Calculations on Si2H6* → SiH3SiH2* + H* on the Si-terminated CoSi2(111) surface with 1.3 iPr-amd/nm² preadsorbed (1.49 nm² cell, iPr-amd: N,N'-diisopropylacetamidinate) with rev-vdW-DF2 yield a Si-H distance in the transition state (breaking bond) of 1.55 Å, a magnitude of the transition state's imaginary frequency (rigid slab) of 142 cm-1, a net Bader charge on the adsorbate in the transition state of -0.08 e and a zero-point correction to the forward barrier of -0.05 eV.
Calculations on C trapped at a vacancy of Si in TaSi2 (space group P6222) (C next to 5 Si and 5 Ta, including the vacancy's formation, C taken from diamond, removed Si referred to the pure element) with RPBE on rescaled r2SCAN geometries (remark: not checked against measurements) yield a solution energy (without zero-point energy) of 3.27 eV.
With HSE06 ΔSCF on r2SCAN+rVV10 geometries, we obtain for a C atom (in C8H20N2OTa; bonded to 2 H, N and C; one of 2 alike) of the adsorbed product of the step O-Ta(NtBu)(NEt2)2* + H2O → O-Ta(NtBu)(NEt2)(OH)* + HNEt2 (earlier: Ta(NtBu)(NEt2)3 binds at O-H and loses NEt2 as HNEt2) on (0001)-oriented hexagonal La2O3 with a hydroxylated surface carrying 10.0 OH sites per nm² (at a coverage of 0.83/nm²) (remark: not checked against measurements; one of several forms of this termination; the surface is metastable, as it has a lower form; the product may have lower forms; a little less sure, as it converged slowly) a core-level C 1s binding-energy shift (relative to C bonded to 2 H, N and C in gaseous Ta(NtBu)(NEt2)3, a mean over 6 such atoms) of -1.43 eV.
Calculations on an N atom (bonded to 2 C and Zr; one of 2 alike) of intact adsorbed Zr(NMe2)4 on bare (-111) surface of monoclinic ZrO2 (at a coverage of 0.75/nm²) with r2SCAN on r2SCAN+rVV10 geometries (remark: at best metastable, as a reacted form is lower) yield a Bader charge of N (ground state) of -1.29 e, a Bader charge of N (with the core hole, counting its charge) of -1.21 e, an adsorbate's gain of Bader electrons with the core hole (which overstates the charge transfer) of 0.18 and a range of the initial-state N 1s shifts over the like atoms (highest less lowest) of 0.23 eV.
Calculations on the reaction Zr(CH3)Cl3* → ZrCl3* + CH3* on Al-terminated D023-ZrAl3(110) with RPBE//rev-vdW-DF2 (remark: the saddle has no imaginary mode on a rigid slab) yield an activation barrier from the adsorbed reactant of 0.51 eV.
With r2SCAN, we obtain for substitutional Ta on the Hf site complexed with substitutional C on the O site in monoclinic hafnium(IV) oxide (space group P2_1/c, #14) (charge state -1, at the O site coordinated by 4 Hf at 2.14–2.25 Å) a Bader charge of Hf (one atom 3.0 Å from the defect's centre) of 2.56 e, a Bader charge of O (mean over 2 atoms 3.2 Å from the defect's centre) of -1.29 e, a Bader charge of O (one atom 3.3 Å from the defect's centre) of -1.30 e, a Bader charge of O (mean over 2 atoms 3.4 Å from the defect's centre) of -1.29 e, a Bader charge of O (one atom 3.5 Å from the defect's centre) of -1.35 e and a Bader charge of O (one atom 3.7 Å from the defect's centre) of -1.35 e.
With DD-PBE0 + transition-state theory with r2SCAN prefactors, we obtain for one H substituting for O in amorphous In-W-Zn oxide (In:W:Zn = 3:1:2) (site-averaged value) (remark: a learned potential made the glass; not checked against measurements) a log10 of the lowest-barrier hop's rate per second (charge +1, from H on metal to a hydroxyl, at 100 °C) of -0.4, a log10 of the lowest-barrier hop's rate per second (charge +1, from H on metal to a hydroxyl, at 250 °C) of 3.4 and a log10 of the lowest-barrier hop's rate per second (charge +1, from H on metal to a hydroxyl, at 400 °C) of 5.6.
With optB88-vdW on rev-vdW-DF2 geometries, we obtain for an ordered monolayer of the silanetriol C4H12O3Si (O-H* + R-Si(OH)3 → O-Si(OH)2R* + H2O, R = butyl) on hydroxylated wurtzite ZnO(0001), with 5.6 bridging OH per nm² (molecules packed at 3.7 per nm², 2 to a cell) (remark: not checked against measurements; the polar slab has an unscreened field; the silanes aren't cross-linked; protons moved, so the layer isn't quite the equation's product; includes a rearrangement of the surface) a reaction energy per molecule (from the uncoated surface and the gas, negative if favourable) of -2.00 eV.
With PBEsol (partly with r2SCAN force constants) + T-matrix, we obtain for substitutional W on the In site in IGZO (space group R3m, #160) (ordered configuration, +2 charge state, spin moment 1 μB) (remark: not checked against measurements; the defect's scattering is probably a little low; a charged defect's resonance can depend on the cell's size; leaves out scattering by the defect's spin or reorientation; the change in the bonds probably reaches beyond the atoms calculated; the real, disordered material conducts heat much less well; sensitive to a small gap between the defect's levels) a lowest resonant phonon-scattering frequency (sharp or broad, from the scattering phase shifts) of 2.0 THz.
With PBEsol, we obtain for polar o-phase (Pca21) ZrO2 containing uncompensated O vacancies at a site concentration of 1.56% ((001) thin film, ε_biaxial = -2%, Zr32O63 supercell, coherent switching via Pbcm with oxygen passing through the cation layers) (remark: the same calculation in r2SCAN+rVV10 missed its lab check; real films switch at far lower fields) an intrinsic coercive field from the path's steepest slope (forward) of 16.6 MV/cm and an intrinsic coercive field from the path's steepest slope (backward) of 16.6 MV/cm.
Calculations on substitutional Ni on the Ti site in rutile titanium(IV) oxide (M_tot = 1 μ_B at q = +1, M_tot = 0 μ_B at q = 0) with HSE06 (remark: one charge is never the lowest (negative U); the spin is unsure; the same atoms are lower as another defect; depends on the cell's size; the host also self-traps holes; such energies were too low in their lab check) yield a vertical photoionization energy (hole release from charge +1) of 1.46 eV.
With HSE06 ΔSCF, we obtain for an added N atom (bonded to 2 Al at 1.84 to 2.32 Å and 3 Zn at 1.90 to 2.15 Å; 0.1 Å into the amorphous InGaZn4O7 from the interface) at an O vacancy with 2 N in place of 2 O beside it (charge 0; 0.7 Å into the amorphous Al2O3 from the interface) in a stack of amorphous Al2O3 film on amorphous InGaZn4O7 (remark: atoms' shifts narrowly missed their lab check; one small model of the interface; includes a wider rearrangement of the stack; atoms move off their sites) a core-level N 1s binding energy (from the valence band maximum of amorphous InGaZn4O7, calibrated to one measured line) of 394.27 eV.
With PBEsol, we obtain for C at the Σ3 (112)[1-10] symmetric tilt grain boundary of bcc W (one solute per 0.74 nm² of boundary area) (remark: only its sign in r2SCAN was checked against measurements) a Rice-Wang change in the work of separation per solute atom (negative if embrittling) (solute at its most stable site on either fracture surface) of -0.30 eV.
Calculations on an ordered monolayer of the alcohol C8H18O (R-OH → RO* + ½ H2, R = octyl) on clean Ag(111) single-crystal surface (molecules packed at 3.97 per nm², 2 to a cell) with BEEF-vdW on rev-vdW-DF2 geometries (remark: not checked against measurements) yield a reaction energy per molecule (from the uncoated surface and the gas, negative if favourable) of 0.02 eV and a work function of the uncoated surface of 4.64 eV.
With PBEsol, we obtain for Mg+Zr co-substituted rocksalt AlN (cation-site fractions: 12.5% Mg, 12.5% Zr) (zero stress, one Al36Mg6Zr6N48 special quasirandom structure (SQS)) (remark: the same calculation in r2SCAN+rVV10 missed its lab check) an energy relative to the wurtzite phase of 147.0 meV per formula unit.
With r2SCAN+rVV10, we obtain for wz-Zn0.67Mg0.33O alloyed with Se at an anion fraction of 4.17% (zero stress, one Zn32Mg16O46Se2 special quasirandom structure (SQS)) a volume per cation site of 24.07 Å³, a c/a ratio of 1.592 and a mean internal parameter u of 0.3834.
With r2SCAN with semicore states, we obtain for an O atom (bonded to 2 In, 1 Ga and 1 Zn at 1.93 to 2.36 Å) in a-InGaZnO (In:Ga:Zn = 1:4:1) (non-defective cell, melt-quench realization 3) (remark: such values missed their lab check; a learned potential made the glass) a quadrupole coupling C_Q of ¹⁷O of 4.05 MHz.
Calculations on the gas-phase proton-transfer reaction Sn(NH2)Cl + NH3 → Sn(NH2)2 + HCl with PW6B95-D3(BJ)//ωB97X-D3(BJ) yield a reaction enthalpy at 298 K of 106.3 kJ/mol.
Calculations on an O atom (bonded to 2 Al at 1.74 to 1.79 Å with an angle of 116°; 3.2 Å from the defect's centre; 3.1 Å into the amorphous Al2O3 from the interface at the Si face (0001) of 4H-SiC) at an O vacancy (charge 0; 2.9 Å into the amorphous Al2O3 from the interface at the Si face (0001) of 4H-SiC) in a stack of Al2O3/4H-SiC(0001) stack with HSE06 ΔSCF (remark: atoms' shifts narrowly missed their lab check; one small model of the interface) yield a core-level O 1s binding-energy shift (relative to the mean line inside the amorphous Al2O3 without the defect) of -1.47 eV.
Calculations on a Si atom (bonded to 3 O at 1.65 to 1.66 Å and 1 Si at 2.49 Å; 1.4 Å from the defect's centre; 2.8 Å into the amorphous SiO2 from the Si/SiO2 interface at the channel's lower face) at an O vacancy (charge 0; 1.7 Å into the amorphous SiO2 from the SiO2/Hf0.5Zr0.5O2 interface nearest the channel's lower face) in a stack of Hf0.5Zr0.5O2/SiO2/(001) Si heterostructure with r2SCAN ΔSCF on HSE06 geometries (remark: atoms' shifts narrowly missed their lab check; one small model of the interface; a final state kept from drawing electrons into an empty level; the frozen core made Si's shifts 12% too large in test molecules) yield a core-level Si 2p binding-energy shift (relative to the same atom without the defect) of -0.73 eV.
With G0W0@ωB97X-D3(BJ)//ωB97X-D3(BJ), we obtain for gaseous Au(CO) (name: carbonylgold) (remark: not checked against measurements) a binding energy of occupied level 7 (counted from the highest, with levels of like energy grouped) of 15.8 eV, a binding energy of occupied level 8 (counted from the highest, with levels of like energy grouped) of 16.3 eV, a binding energy of occupied level 9 (counted from the highest, with levels of like energy grouped) of 16.8 eV, a binding energy of occupied level 10 (counted from the highest, with levels of like energy grouped) of 17.1 eV, a binding energy of occupied level 11 (counted from the highest, with levels of like energy grouped) of 19.8 eV and a binding energy of occupied level 12 (counted from the highest, with levels of like energy grouped) of 35.8 eV.
Calculations on Al–F bond cleavage in adsorbed AlF on Rh(100), leaving Al* and F* with optB88-vdW//rev-vdW-DF2 (remark: this method puts whole depositions too far uphill) yield a reaction energy (each species adsorbed separately) of 1.66 eV.
Calculations on an H atom (neighbours Ga at 1.70 Å (which has 3 O), Zn at 1.72 Å (3 O); nearest O at 2.73 and 2.73 Å) at an O vacancy holding one H (charge +1; as H on metal; the missing O was bonded to 1 Ga and 2 Zn; nearest metals Zn at 1.8 Å, Ga at 1.8 Å, Ga at 2.8 Å, Zn at 2.9 Å and Zn at 3.4 Å) in amorphous In-Ga-Zn oxide (In:Ga:Zn = 1:3:6) with HSE06 on r2SCAN geometries (remark: such values missed their lab check, which had only other elements; a learned potential made the glass) yield a quadrupole coupling C_Q of ²H of 0.085 MHz and a field-gradient asymmetry η of 0.08.
Calculations on an antiparallel bilayer of Sb2Te3 in AbCaB CbAcB stacking (stacking order: bottom → top, anions: uppercase) with r2SCAN+rVV10 yield an interlayer spacing between the facing atomic planes of 3.097 Å, an interlayer shear mode of rigid layers of 11.7 cm-1 and an interlayer breathing mode of rigid layers of 19.4 cm-1.